Computed values

| Compound | Case | Method | Remark | Gibbs free energy of the product complex relative to the separated reactants at 25 °C [kJ mol⁻¹] |
|---|---|---|---|---|
| aqueous cleavage of the Si-Si bond of Si(SiH3)(CH3)(OH)-SiH3 (a cluster model of silicon with carbon) by OH⁻ | explicit solvation by 3 further H2O, 1 mol dm⁻³ etchant, by an associative mechanism | r²SCAN-D4/SMD//B3LYP-D4 | this method missed its lab check | -98.9 |
| Ge-N bond-breaking reaction in wet etching of an oxidized germanium nitride surface (modeled as the cluster Ge(OH)$_3$-NHGe(OH)$_3$) by aqueous HF | explicit solvation by 3 further H2O, 1 mol dm⁻³ etchant, by an associative mechanism | LC-ωPBE-D3(BJ)/SMD//B3LYP-D4 | this method missed its lab check | -2.9 |
| Si-O cleavage by aqueous HF/HCl in a Si(OSiH$_3$)F$_2$-OSiH$_3$ cluster representing SiO$_2$ | explicit solvation by 3 extra waters, 1 molar etchant in preassociated form, associative channel | r²SCAN-D4/SMD//B3LYP-D4 | this method missed its lab check | 33.5 |
| aqueous-phase scission of the germanium–oxygen bond in GeCl(OH)$_2$-OGeH$_3$ (a molecular model for GeO$_2$) by the HF$_2$⁻ ion | explicit solvation by 3 further H2O, 1 mol dm⁻³ etchant, by an associative mechanism | ωB97M-V/C-PCM//B3LYP-D4 | this method missed its lab check | -12.7 |